Calculated properties

Q: What does PBEsol on HSE06 geometries give for a substitutional Tc impurity at the In site in bixbyite indium sesquioxide in Ia3̄ (charge +3, spin 1/2, on the In site with 6 O at a mean 2.19 Å, about C2 symmetry, nucleus: In with 5 O at 2.12 to 2.18 Å, 3.49 Å from the atom with the most spin, mean of 2 alike) (remark: the isotropic part lacks core polarization)?
A: The isotropic ¹¹⁵In hyperfine coupling a is 44.4 MHz and the axial ¹¹⁵In hyperfine coupling b (A∥ = a + 2b) is 1.17 MHz.